Calculated properties

Within r²SCAN with spin–orbit coupling, holes in the valence band of Sr2ScInS5 in Cmc2_1, No. 36 is found to have a Seebeck coefficient (1e+18 cm⁻³ doping, 900 K) of 715 μV/K, a Seebeck coefficient (1e+19 cm⁻³ doping, 900 K) of 517 μV/K, a Seebeck coefficient (1e+20 cm⁻³ doping, 900 K) of 323 μV/K and a Seebeck coefficient (1e+21 cm⁻³ doping, 900 K) of 155 μV/K.
Electrons in Ca2Ge3O8 in C2/m was studied in r²SCAN with spin–orbit coupling, where its Seebeck coefficient (1e+18 cm⁻³ doping, 900 K) equals -519 μV/K, its Seebeck coefficient (1e+19 cm⁻³ doping, 900 K) equals -323 μV/K and its Seebeck coefficient (1e+20 cm⁻³ doping, 900 K) equals -144 μV/K.
Within HSE06 with spin–orbit coupling, electrons in MgZn2S3 in Cmc21 is found to have a Seebeck coefficient (1e+18 cm⁻³ doping, 900 K) of -448 μV/K, a Seebeck coefficient (1e+19 cm⁻³ doping, 900 K) of -255 μV/K and a Seebeck coefficient (1e+20 cm⁻³ doping, 900 K) of -96 μV/K.
Electron transport in orthorhombic perovskite CaZrO3 was studied in r²SCAN with spin–orbit coupling, where its Seebeck coefficient (1e+18 cm⁻³ doping, 900 K) equals -740 μV/K, its Seebeck coefficient (1e+19 cm⁻³ doping, 900 K) equals -543 μV/K, its Seebeck coefficient (1e+20 cm⁻³ doping, 900 K) equals -350 μV/K and its Seebeck coefficient (1e+21 cm⁻³ doping, 900 K) equals -181 μV/K.
Holes in BaTeF6 in Fdd2 was studied in r²SCAN with spin–orbit coupling (remark: The holes are so heavy that they may hop rather than move in bands, which the calculation assumes), where its Seebeck coefficient (1e+18 cm⁻³ doping, 900 K) equals 846 μV/K, its Seebeck coefficient (1e+19 cm⁻³ doping, 900 K) equals 648 μV/K, its Seebeck coefficient (1e+20 cm⁻³ doping, 900 K) equals 449 μV/K and its Seebeck coefficient (1e+21 cm⁻³ doping, 900 K) equals 250 μV/K.
Electrons in Li5NbO5 in C2/c was studied in r²SCAN with spin–orbit coupling, where its Seebeck coefficient (1e+18 cm⁻³ doping, 900 K) equals -700 μV/K, its Seebeck coefficient (1e+19 cm⁻³ doping, 900 K) equals -502 μV/K, its Seebeck coefficient (1e+20 cm⁻³ doping, 900 K) equals -310 μV/K and its Seebeck coefficient (1e+21 cm⁻³ doping, 900 K) equals -152 μV/K.
Holes in Y2Pt2O7 in Fd-3m was studied in HSE06 with spin–orbit coupling (remark: The holes are so heavy that they may hop rather than move in bands, which the calculation assumes), where its Seebeck coefficient (1e+18 cm⁻³ doping, 900 K) equals 858 μV/K, its Seebeck coefficient (1e+19 cm⁻³ doping, 900 K) equals 660 μV/K, its Seebeck coefficient (1e+20 cm⁻³ doping, 900 K) equals 461 μV/K and its Seebeck coefficient (1e+21 cm⁻³ doping, 900 K) equals 261 μV/K.
Within HSE06 with spin–orbit coupling, electron transport in CdSnAsP in R3m, No. 160 is found to have a Seebeck coefficient (1e+18 cm⁻³ doping, 900 K) of -33 μV/K, a Seebeck coefficient (1e+19 cm⁻³ doping, 900 K) of -50 μV/K and a Seebeck coefficient (1e+20 cm⁻³ doping, 900 K) of -98 μV/K.
Within r²SCAN with spin–orbit coupling, electrons in OsPS in P21/c (remark: The undoped crystal's own electrons and holes change the coefficient by 10 μV/K or more up to 10¹⁹ per cm³ at 900 K, and the second set's often at heavier doping and lower temperature too. Those values hang on the gap, and on giving electrons and holes the same relaxation time. r2SCAN usually makes a gap too narrow. HSE06 gives these bands a gap of 1.56 eV) is found to have a Seebeck coefficient (1e+18 cm⁻³ doping, 900 K) of -268 μV/K, a Seebeck coefficient (1e+19 cm⁻³ doping, 900 K) of -522 μV/K, a Seebeck coefficient (1e+20 cm⁻³ doping, 900 K) of -344 μV/K and a Seebeck coefficient (1e+21 cm⁻³ doping, 900 K) of -169 μV/K.
Within HSE06 with spin–orbit coupling, holes in the valence band of HgZnSe2 in Cm, No. 8 is found to have a Seebeck coefficient (1e+18 cm⁻³ doping, 900 K) of 579 μV/K, a Seebeck coefficient (1e+19 cm⁻³ doping, 900 K) of 444 μV/K, a Seebeck coefficient (1e+20 cm⁻³ doping, 900 K) of 260 μV/K and a Seebeck coefficient (1e+21 cm⁻³ doping, 900 K) of 114 μV/K.
Within r²SCAN with spin–orbit coupling, electrons in BaZnAs2O7 in P21/c is found to have a Seebeck coefficient (1e+18 cm⁻³ doping, 900 K) of -535 μV/K, a Seebeck coefficient (1e+19 cm⁻³ doping, 900 K) of -338 μV/K and a Seebeck coefficient (1e+20 cm⁻³ doping, 900 K) of -156 μV/K.
Within r²SCAN+U with spin–orbit coupling, holes in the valence band of BaNiF6 in R-3m, No. 166 is found to have a Seebeck coefficient (1e+18 cm⁻³ doping, 900 K) of 854 μV/K, a Seebeck coefficient (1e+19 cm⁻³ doping, 900 K) of 655 μV/K, a Seebeck coefficient (1e+20 cm⁻³ doping, 900 K) of 457 μV/K and a Seebeck coefficient (1e+21 cm⁻³ doping, 900 K) of 264 μV/K.
Within r²SCAN with spin–orbit coupling, holes in the valence band of ZnPo in F-43m, No. 216 (remark: The undoped crystal's own electrons and holes change the coefficient by 10 μV/K or more up to 10¹⁹ per cm³ at 300 K, up to 10¹⁹ at 600 K and up to 10²⁰ at 900 K, and the second set's often at heavier doping and lower temperature too. Those values, of which some even have their sign reversed, hang on the gap, and on giving electrons and holes the same relaxation time. r2SCAN can close a real gap. HSE06 gives these bands no gap) is found to have a Seebeck coefficient (1e+18 cm⁻³ doping, 900 K) of -49 μV/K, a Seebeck coefficient (1e+19 cm⁻³ doping, 900 K) of 15 μV/K and a Seebeck coefficient (1e+20 cm⁻³ doping, 900 K) of 161 μV/K.
Electron transport in Zn3InAlSe6 in R3, No. 146 was studied in HSE06 with spin–orbit coupling, where its Seebeck coefficient (1e+18 cm⁻³ doping, 900 K) equals -423 μV/K, its Seebeck coefficient (1e+19 cm⁻³ doping, 900 K) equals -232 μV/K and its Seebeck coefficient (1e+20 cm⁻³ doping, 900 K) equals -88 μV/K.
Holes in the valence band of Hf3Ir5B2 in P4/mbm, No. 127 was studied in HSE06 with spin–orbit coupling, where its Seebeck coefficient (1e+18 cm⁻³ doping, 900 K) equals -2 μV/K, its Seebeck coefficient (1e+19 cm⁻³ doping, 900 K) equals -2 μV/K, its Seebeck coefficient (1e+20 cm⁻³ doping, 900 K) equals -2 μV/K and its Seebeck coefficient (1e+21 cm⁻³ doping, 900 K) equals -5 μV/K.
Electron transport in Ag2GaAlSe4 in I-4, No. 82 was studied in r²SCAN with spin–orbit coupling, where its Seebeck coefficient (1e+18 cm⁻³ doping, 900 K) equals -392 μV/K, its Seebeck coefficient (1e+19 cm⁻³ doping, 900 K) equals -205 μV/K and its Seebeck coefficient (1e+20 cm⁻³ doping, 900 K) equals -73 μV/K.